When Na3LiTa2Nb2O12 (Cm) is calculated with PBE, the mass density is 4.129 g cm⁻³, the mean distance to the closest neighbouring atom is 1.952 angstrom, the cell length a is 13.72 angstrom, the b is 7.091 angstrom, the unit cell dimension c is 8.126 angstrom and the interaxial angle β in the conventional cell is 123.9 deg.